[r²SCAN molecular dynamics] initially bare cubic TaN(100), then modified (added O: 7.8 per nm²), recoil ejection of O from the surface, outermost surface O, 2-fold coordinated to Ta, one run after a 11.1 eV kick straight out along the normal, lateral cell area 0.77 nm², 0 K: m(O) within the atomic spheres at t = 4.75 fs = 0.00 μB, m(O) within the atomic spheres at t = 10.06 fs = 0.00 μB, m(O) within the atomic spheres at t = 15.41 fs = 0.45 μB, m(O) within the atomic spheres at t = 23.36 fs = 0.97 μB, m(O) within the atomic spheres at t = 32.78 fs = 1.12 μB, m(O) within the atomic spheres at t = 43.34 fs = 1.20 μB
[PBEsol on HSE06 geometries] silicon-I, Pt at a substitutional site complexed with Ga at a substitutional site, charge 0, spin 1/2, about Cs symmetry, nucleus: Si with 1 Pt at 2.33 Å and 3 Si at 2.35 to 2.39 Å, 2.33 Å from the atom with the most spin, mean of 2 alike: net spin within the atom's Voronoi cell = 0.057 electrons
[ωB97X-D3(BJ)] gas-phase reaction Hf(CH3O)(MeCp)2(CH3) + Si(O)(OSiH3)2 → Hf(OSi(OCH3)(OSiH3)2)(MeCp)2(CH3), second reactant: a molecular model of a silanone, which is an Si=O; surface modeled: silica: net atomic charge of Hf in the product from Hirshfeld population analysis = 0.58 e, reaction-centre Si charge in the product by Hirshfeld partitioning = 0.57 e
[PBEsol on r²SCAN geometries] titanium diboride in P6/mmm, vacancy-mediated Ta diffusion, at a Ti lattice site with a paired Ti vacancy, rich limits bounded by the pure elements or by spontaneously forming vacancies, no competing compounds included (remark: the same calculation in r2SCAN missed its lab check; may not be converged with the cell's size; diffusion in real samples may be far faster): diffusion activation energy at the equilibrium vacancy concentration under Ti-rich conditions = 13.09 eV, diffusion activation energy at the equilibrium vacancy concentration under B-rich conditions = 9.70 eV
[LAK on r²SCAN geometries] amorphous In-Ga-O with In:Ga = 1:5, Ga atom (bonded to 5 O; 3.98 Å from the defect) at interstitial H (charge -1; as H on metal; nearest metals Ga at 1.5 Å, Ga at 2.7 Å, Ga at 2.9 Å, In at 3.2 Å and Ga at 3.3 Å) (remark: such values missed their lab check; a learned potential made the glass; usually not the lowest form at this charge; includes a lasting rearrangement of the glass): ⁷¹Ga quadrupole coupling constant (C_Q) = -27.5 MHz
[DFT (PBEsol)] Ni at the fcc Rh Σ7 (321)[-111] symmetric tilt GB, A = 0.81 nm² per solute (remark: only its sign in r2SCAN was checked against measurements): change in Griffith work of interfacial separation per solute atom (Rice-Wang, negative if embrittling), solute at the energetically preferred site on either fracture surface = -0.16 eV
[r2SCAN meta-GGA] molybdenum disilicide in I4/mmm, interstitial Cl (Clᵢ) diffusion, Cl kick-out mechanism on the Si sublattice, rate-limiting saddle for three-dimensional diffusion, 4 Si and 2 Mo around Cl, host Si relaxed off-site: lower local-mode energy ħω_⊥ of chlorine transverse to the path (frozen host) = 29 meV, higher Cl vibrational frequency ħω normal to the jump path in a rigid host lattice = 40 meV
[rev-vdW-DF2] Ir(CH₂CHCH₂)₃* dissociation to Ir(CH₂CHCH₂)₂(CH₂CHCH)* + H* at the (111) surface of iridium: r(C···H) of the scissile bond in the transition structure = 1.40 Å, modulus of the imaginary harmonic frequency of the transition structure on a rigid slab = 384 1/cm, Bader charge on the adsorbate in the transition state (net) = 0.26 e, ZPE correction to the forward barrier = -0.06 eV
[transition-state theory with Eckart tunneling on r²SCAN-D4//ωB97X-D3(BJ)] the gas-phase oxidative addition Rh(CH2CHCH2)(CO)2 + PH3 → RhH(CH2CHCH2)(PH2)(CO)2 (remark: the same calculation in ωB97M-V missed its lab check on rates; part of the path wasn't followed, so the barrier may be higher; may be far slower at low pressure): log10 k at 100 °C (high-pressure limit, k in cm³ molecule⁻¹ s⁻¹) = -18.4, log10 k at 200 °C (high-pressure limit, k in cm³ molecule⁻¹ s⁻¹) = -17.4, log10 k at 300 °C (high-pressure limit, k in cm³ molecule⁻¹ s⁻¹) = -16.7, log10 k at 400 °C (high-pressure limit, k in cm³ molecule⁻¹ s⁻¹) = -16.2
[LC-ωPBE-D3(BJ)/SMD//B3LYP-D4] SiF₃-NHSiH₃ + H₃O⁺ acid hydrolysis reaction in water (Si–N cleavage, silicon nitride cluster model), 6 extra explicit H2O, [etchant] = 1 M, associative pathway (remark: this method missed its lab check): ΔG(separated reactants → reactant complex) at 25 °C = 32.4 kJ/mol, Gibbs free energy change at 25 °C from the separated reactants to transition state 1 (Si-O bond-forming step) = 39.4 kJ/mol, ΔG for forming the first intermediate, an adduct, from the separate reactants at 25 °C = 20.5 kJ/mol, free energy of the hydrogen-transfer transition state TS2 with respect to the isolated reactants at 25 °C = 23.2 kJ/mol, relative free energy at 25 °C of the adduct formed as the second intermediate, with the sum of the isolated reactants set to zero = 16.3 kJ/mol, Gibbs free energy of TS3 (H transfer) relative to the separated reactants at 25 °C = 18.2 kJ/mol
[HSE06-D3(BJ)//r²SCAN+rVV10] dimerized Si₀.₅Ge₀.₅(100)-(2×1) with all dimer atoms singly capped by hydrogen, etch step (*Ge)(*Si)(*SiH)Ge(OH) + H2O(g) → (*Ge)(*Si)Ge(OH)2 + *SiH2 (H2O breaking the Ge-Si dimer bond), Ge centre, starting bond lengths Ge–O 1.81 Å, Ge–Si 2.40 Å, Ge–Si 2.48 Å, Ge–Ge 2.45 Å, 2.48 Å bond cleaved, surface area per cell 1.22 nm² (remark: its k-points omit Γ, so the gap may be too wide; one random arrangement of the alloy): calculated electronic gap of the starting thin slab model, counting surface states = 2.04 eV, position of the slab's highest filled level prior to reaction, with the vacuum level set to zero = -5.27 eV, E_LUMO (slab, before reaction, vs. vacuum) = -3.23 eV, calculated electronic gap of the thin slab model at the TS geometry, counting surface states = 2.05 eV, calculated thin-slab band gap including surface states with the products adsorbed = 2.12 eV
[r²SCAN+rVV10] bare Cu2O(111), Cl atom (in Cl2HSi; bonded to Si, and to Cu of the surface) of reacted SiHCl3 (split into Cl2HSi (on Cu and O) and Cl (on Cu)), coverage 0.81 per nm² (remark: another termination may be more stable; the surface is metastable, as it has a lower form; includes a rearrangement of the slab; other products may be lower): chlorine–silicon bond length = 2.14 Å, adsorbate–surface Cl–Cu bond length = 2.24 Å, z coordinate relative to the highest non-hydrogen atom of the slab without adsorbate = 1.5 Å
[DFT (PBEsol)] pristine GaAs(110), band of the Ga-N stretch of N bonded to two C and Ga (mixed with the skeletal bend at N bonded to two C and Ga; the higher in wavenumber of 2 such; one mode per cell) at the reacting site after the step SiMe3(NMe2) → SiMe3* + NMe2*, in-plane cell area of 1.4 nm² (remark: not checked against measurements; the product may have lower forms; rough, from few k-points): in-plane IR intensity per cell (x + y) = 10 km/mol
[DD-PBE0 on HSE06 geometries] zircon-type ZrSiO₄, Al-for-Si substitution, charge 0, spin 1/2, about Cs symmetry, nucleus: Zr with 8 O at 2.07 to 2.30 Å, 2.22 Å from the atom with the most spin (remark: a lower, rearranged state exists; the isotropic part lacks core polarization): anisotropic component (A∥ − A_iso)/2 of the ⁹¹Zr hyperfine tensor = 0.62 MHz
[PBEsol ΔSCF on r²SCAN+rVV10 geometries] α-quartz SiO₂(0001) surface at a geminal hydroxyl coverage of 9.7 nm⁻², S atom (bonded to O of the surface; accepting an H bond from O) of adsorbed atomic S, at a coverage of 0.70/nm² (remark: not checked against measurements; at best metastable, as a reacted form is lower): S 2p3/2 BE shift from S with 2 bonded H neighbors in H₂S vapor = -2.12 eV
[r²SCAN+rVV10] β-Si₃N₄(0001) with OH and NH coverages of 6.0 and 6.0 nm⁻², etch step (*N)SiF3 + HCl(g) → *NH + SiClF3(g) (HCl breaking the last Si-N back bond; once the site has reacted with 2 HF), simulation cell of 1.50 nm² (remark: a proton is already shared or passed in the adsorbed state; other bonds change too; the reference surface relaxed to a lower form; the surface is metastable, as it has a lower form): zero-point energy correction to the barrier relative to the adsorbed reactant = -0.14 eV, vibrational zero-point correction to ΔE_ads of the unreacted molecule = 0.14 eV